Computed values

Compound & Symmetry & Case & observed & Functional & Remark & Result \\
\hline
Ca$_2$RuGa$_3$ & P6$_3$/mmc, #194 & - & - & r²SCAN & - & net magnetic moment μ 0.00 μ_B/atom \\
Mg3In2S6 & C2/m & - & - & HSE & - & net magnetic moment μ 0.00 μ_B/atom \\
Ba$_3$CdO$_4$ & R-3c, #167 & - & - & r²SCAN & - & compression modulus 74 GPa \\
Y2Au2Sn & P42/mnm & - & - & r²SCAN & - & E$_f$ -0.92 eV per atom \\
scheelite CaWO$_4$ & - & temperature: 300 & thermal conductivity 4.6 W/(m K) (single crystal) & Boltzmann equation in PET-MAD, on a structure that the potential relaxed and DFT didn't & - & MLIP-BTE fraction of phonon thermal conductivity arising from intermode tunneling at 300 K 13.67 %; proportion of heat-carrying phonon scattering due to 4-phonon interactions at 300 K (Peierls-Boltzmann equation, machine-learning force field) 4.9 %; thermal-conductivity-weighted median phonon mean free path at 300 K from the BTE with a machine-learning interatomic potential 8.9 nm; 300 K lattice thermal conductivity (LTC) along a from the Peierls–Boltzmann equation using a machine-learned potential 2.89 W/(m K); b-axis lattice thermal conductivity at 300 K (machine-learned interatomic potential, phonon BTE) 2.89 W/(m K); κ$_L$,c(300 K) from MLIP + phonon BTE 2.49 W/(m K) \\
CaMg$_4$Zn & Pmma, #51 & (211) surface plane & - & r²SCAN & - & work function 3.65 eV \\
ordered Mg$_{0.75}$Zn$_{0.25}$O & Pm-3m, #221 & (310) surface plane & - & r²SCAN & - & surface energy per unit area 1.48 J/m^2 \\
ordered CdTe$_{0.25}$S$_{0.75}$ & I-42m, #121 & (103) surface plane & - & r2SCAN+rVV10 & - & surface energy per unit area 0.65 J/m^2 \\
Th$_7$Te$_{12}$ & P-6, #174 & - & - & r2SCAN+rVV10 & the magnetic order is undecided & largest atom-resolved magnetic moment 0.06 μB; spontaneous magnetization 0.00 T; absolute value of the spin polarization at E$_F$ 18 %; energy advantage of parallel spin alignment over the best alternative arrangement 9 meV per magnetic atom \\
Zr$_2$TaC$_2$ & R-3m, #166 & - & - & r²SCAN & - & largest atom-resolved magnetic moment 0.12 μB; spontaneous magnetization 0.13 T; absolute value of the spin polarization at E$_F$ 10 % \\
LaVN$_3$ & P1, #1 & - & - & phonons at Γ and the response to a field (r2SCAN) & - & static dielectric constant used in AMSET 27.2; ħω_po 53 meV \\
Sr3P14 & P21/c & - & - & r²SCAN & - & compression modulus 25 GPa \\
BaPd$_2$O$_4$ & I4$_1$/a, #88 & - & - & Meep, on r2SCAN & - & ER of the wire-grid polarizer (WGP) at 248 nm 12.2 dB; wire-grid polarizer transmittance at 248 nm 50 % \\
Ba2MgAs2 & Ibam & - & - & r2SCAN+rVV10 & - & density ρ 4.71 g/cm^3; decomposition energy (negative if stable) -21 meV per atom; cohesive energy of the solid 3.75 eV per atom \\
V$_3$P & P4$_2$/n, #86 & - & - & r2SCAN, from the optical spectrum & - & intraband plasma energy ħω_p 1.81 eV \\
ordered Cd$_{0.8}$Zn$_{0.2}$Se & I-4, #82 & - & - & r²SCAN & - & net magnetic moment μ 0.00 μ_B/atom \\
La$_3$CS$_2$ & C2/m, #12 & spin-orbit: if heavy & - & r²SCAN & - & minimum over directions of the phonon-limited resistivity ρ at 300 K (r2SCAN, with SOC correction if any) 46.48 micro-ohm cm; resistivity along the most resistive direction divided by that along the least resistive (r²SCAN, any spin-orbit correction included) 1.16; phonon-limited resistivity at 77 K from the Ziman formula (r2SCAN, including any spin-orbit correction) 6.95 micro-ohm cm; temperature coefficient of the phonon-limited resistivity at 300 K (r2SCAN, with any spin-orbit correction) 0.376 % per K; Drude relaxation time at 300 K 7.99 fs; unscreened plasma frequency ω$_p$ from the r²SCAN functional 3.54 eV \\
Zn2TaN3 & Cmc21 & temperature: 900, carriers: electrons, doping: 19 & - & r²SCAN & - & AMSET input longitudinal modulus 237 GPa \\
Zr$_6$RuBi$_2$ & P-62m, #189 & - & - & r²SCAN & - & net magnetic moment μ 0.00 μ_B/atom \\
InTa$_3$N$_4$ & Pm-3m, #221 & - & - & r²SCAN & - & middle principal plasma frequency normalised by the highest 1; integrated solar absorptance A$_{sol}$ of an optically flat surface 14 %; daylight transmittance at a film thickness of 10 nm 48 %; plasmonic FOM (−Re ε/Im ε) at 800 nm 3.86; optical reflectivity at a wavelength of 800 nm 92 %; reflectance difference between polarizations at 800 nm 0 points \\
Y$_5$In$_2$O$_2$ & Imma, #74 & - & - & linear response in r2SCAN & - & EPC constant λ (r2SCAN, SOC-corrected where applicable) 0.34 \\
Zr$_6$ZnBi$_2$ & P-62m, #189 & - & - & isotropic Eliashberg theory in r2SCAN & - & isotropic Eliashberg T$_c$ (r2SCAN) 0.0 K \\
AgAuO2 & C2/m & - & - & an optimally tuned hybrid (PBE-based) & - & tuned short-range exact-exchange mixing parameter 38.0 %; spread Ω of the Wannier function used in the optimal tuning 0.88 Å² \\
perovskite LaWN$_3$ & - & - & - & r²SCAN & - & κ$_L$ along the highest-κ direction at 300 K (r2SCAN, BTE) 7.80 W/(m K) \\
Cu$_2$FeO$_4$ & Imma, #74 & - & - & r2SCAN+U & - & compression modulus 165 GPa \\
pašavaite (Pd$_3$Pb$_2$Te$_2$) & - & - & - & r2SCAN+rVV10, from the Fermi surface & - & mean plasma frequency 3.12 eV \\
Bi$_2$SnTe$_4$ & R-3m, #166 & - & - & vdW-DF3-opt2 & - & net magnetic moment μ 0.00 μ_B/atom \\
SrPd & Pm-3m & spin-orbit: if heavy & - & anisotropic Eliashberg theory in r2SCAN & - & anisotropic Eliashberg T$_c$ (r2SCAN, with any spin-orbit correction) 0.0 K \\
Pb3CrO6 & Cmc21 & - & - & r2SCAN+U & - & compression modulus 46 GPa \\
InBi & Fm-3m, #225 & (100) surface plane & - & r2SCAN+rVV10 & - & work function 4.29 eV \\
1T-SiTe$_2$ & P-3m1, #164 & - & - & G₀W₀@r2SCAN & - & G0W0 electron lifetime at 2 eV 3.2 fs; inelastic mean free path (IMFP) of 2 eV electrons from G₀W₀ 1.92 nm; inelastic mean free path (IMFP) of 5 eV electrons from G₀W₀ 1.5 nm; inelastic lifetime τ of 2 eV holes in the G0W0 approximation 2.5 fs; hole λ$_{inel}$ (2 eV, G₀W₀) 1.7 nm \\
Ta$_2$V$_2$C$_3$ & C2/m, #12 & (001) surface plane & - & r²SCAN & - & surface energy per unit area 2.41 J/m^2 \\